Calculated properties

Formula; System; Functional; Remark; Result
hydroxylated m-HfO₂(-111) (2.3 terminal OH/nm², 2.3 bridging OH/nm²); "HfCl4 adsorbed on a full inhibitor layer of aniline (bound by aniline + OH* → C6H6N* + H2O; 4.6 per nm²), 1.31 nm² cell, gas at 10 Pa"; transition-state theory on rev-vdW-DF2//r2SCAN+rVV10; "not checked against measurements; with estimated vibrations"; log10 of the equilibrium fractional coverage of the molecular (non-dissociated) precursor state at 250 °C, ignoring its reactions -10.6
methylated a-SiO₂ representing SiOCH, with surface densities of 2.8 nm⁻² for Si-CH₃ and 1.4 nm⁻² for OH; "tricarbonyl(trimethylenemethane)ruthenium adsorbed on a full inhibitor layer of 1,3-diisopropylimidazol-2-ylidene (bound by IiPr + H* → C9H17N2*; 0.7 per nm²), 1.45 nm² cell"; transition-state theory on HSE06-D3(BJ)//r2SCAN+rVV10; "not checked against measurements; one patch of a glass that a learned potential made; the slab may have a lower form; with estimated vibrations"; "lg(k_des/s⁻¹), molecular desorption, T = 150 °C 11.4; lg(k_des/s⁻¹), molecular desorption, T = 250 °C 12.6"
(110) face of tungsten with a half monolayer of atomic oxygen adsorbed in threefold hollow positions (2×1 periodicity); MoCl5 adsorbed, 1.13 nm² cell, gas at 10 Pa; transition-state theory on r2SCAN+rVV10; not checked against measurements; log10 of the equilibrium fractional coverage of the molecular (non-dissociated) precursor state at 250 °C, ignoring its reactions 0.0
bare TiN(100); "reaction [C4H7O2]* + Ru(tmm)(CO)3 → [C4H7O2]Ru(tmm)(CO)2* + CO (Ru(tmm)(CO)3 = tricarbonyl(trimethylenemethane)ruthenium) at a full inhibitor layer of butanoic acid (bound by nPrCOOH → C4H7O2* + ½ H2; 5.6 per nm²), less one molecule per cell,, 1.78 nm² cell, gas at 10 Pa"; transition-state theory on optB88-vdW//r2SCAN+rVV10; "not checked against measurements; from a constrained structure, not a true saddle; its electronic state is in doubt; with estimated vibrations"; log10 of the forward rate constant from the adsorbed state (s⁻¹) at 250 °C -32.2
clean Ru(0001); "HfCl4 adsorbed on a full inhibitor layer of butyltrihydroxysilane (bound by Si(nBu)(OH)3 → SiC4H11O3* + ½ H2; 5.1 per nm²), less one molecule per cell,, 1.57 nm² cell, gas at 10 Pa"; transition-state theory on rev-vdW-DF2//r2SCAN+rVV10; "not checked against measurements; it binds more strongly between the inhibitors; the reference layer relaxed to a lower form; with estimated vibrations"; log10 of the equilibrium fractional coverage of the molecular (non-dissociated) precursor state at 250 °C, ignoring its reactions -10.1
clean Cu(111); "reaction RuO4 → RuO4* (between the inhibitors) at a full inhibitor layer of thiophene (bound by thiophene → C4H3S* + ½ H2; 4.7 per nm²), 1.48 nm² cell"; r2SCAN+rVV10; "not checked against measurements; the adsorbed precursor is ionized, so this holds only at about one per cell; the inhibitors move aside, over an unknown barrier; the top may be a constrained point on the way into the layer"; energy barrier with respect to the adsorbed state 0.40 eV